Calculated properties

## Sc2AgCd in Pmma
r²SCAN-L results
near-Fermi-level density of states (DOS, window half-width ≈ 0.4 eV): 0.976 states/eV per atom

## hafnium titanium carbide (Hf2TiC3) in P-3m1, No. 164, neutral antisite Hf on the Ti sublattice (Hf_Ti), 48-atom cell
BEEF-vdW results
near-Fermi-level density of states (DOS, window half-width ≈ 0.4 eV): 0.156 states/eV per atom

## Fe5Pt2PdNi2 in P4/mmm, Co substituting for Pt, 25% Co
optB86b-vdW results
near-Fermi-level density of states (DOS, window half-width ≈ 0.4 eV): 0.931 states/eV per atom
DOS spin polarization near EF: -53.43 %
total magnetic moment per cell: 33.32 Bohr magnetons
maximum spin magnetic moment on a single atom: 2.784 Bohr magnetons

## Ti2IrRhNi2Al2 in P-4m2, No. 115, Hf replacing Ti (Hf_Ti), 1 in 8
GGA-PBEsol results
near-Fermi-level density of states (DOS, window half-width ≈ 0.4 eV): 0.773 states/eV per atom

## Sc6Sb3AsSe2 in C2/m, No. 12, neutral antisite Sb on the Se sublattice (Sb_Se), 36-atom cell
r²SCAN+SOC results
near-Fermi-level density of states (DOS, window half-width ≈ 0.4 eV): 0.342 states/eV per atom

## Sr5Cu3 in Fmmm, neutral Cu vacancy (9-fold site), 32-atom cell
r²SCAN results
near-Fermi-level density of states (DOS, window half-width ≈ 0.4 eV): 0.721 states/eV per atom

## intermetallic MnRuCoSn in F-43m, No. 216, neutral antisite Co on the Ru sublattice (Co_Ru), 32-atom cell
r²SCAN results
near-Fermi-level density of states (DOS, window half-width ≈ 0.4 eV): 0.768 states/eV per atom
DOS spin polarization near EF: 14.93 %
total magnetic moment per cell: 36.64 Bohr magnetons
maximum spin magnetic moment on a single atom: 3.632 Bohr magnetons

## CaAg3Ga2 in P6/mmm
MS1 results
near-Fermi-level density of states (DOS, window half-width ≈ 0.4 eV): 0.371 states/eV per atom